Simulation summary

According to DFT (r2SCAN), Bi8TiF6 (space group P1) has an energy of formation of -1.61 eV/atom.
At the DFT (r2SCAN) level, ScVAl2B8 (space group P6mm) shows an energy of formation of -0.45 eV/atom.
At the DFT (r2SCAN) level, the (001) surface of Y8Pt8O27 (space group Cm) (remark: may be polar) shows a surface energy of 1.49 J/m2.
At the DFT (PBEsol) level, BaTa3S7 (space group P-6) (remark: the magnetic order is undecided) shows a net moment of 0.00 μB/atom.
At the hybrid DFT (HSE06) level, FeB2O4 (space group I-4, tetragonal) shows a largest atomic moment of 3.43 μB, a magnetisation of 0.00 T and a lead of parallel spins over the best other order of -14 meV per magnetic atom.
At the r2SCAN+rVV10 level, ErSi (space group Pnma, orthorhombic) shows a shear modulus of 76 GPa and a Young's modulus of 183 GPa.
At the r2SCAN+U level, the (101) surface of Bi2MnTiO6 (space group Pm) shows a surface energy of 0.73 J/m2.
According to r2SCAN+rVV10, Hf3HgTe6 (space group R3m, rhombohedral) has a width of the hyperbolic range of photon energy of 0.00 eV, a chroma C* of 26, a lightness L* of 70, a redness a* of 4, a yellowness b* of 26 and a share of sunlight that a flat surface absorbs of 58 %.